{"formula": "Al5CuTi6", "sg": "Cmmm", "xc": "DFT-r2SCAN", "density of states within about 0.4 eV of the Fermi level [states/eV per atom]": 0.850}
{"formula": "Cu2GeSTe2", "sg": "Imm2", "case": "(1 0 0)-oriented surface, t_film = 8.3 Å", "xc": "DFT-r2SCAN", "surface energy [J/m2]": 0.3}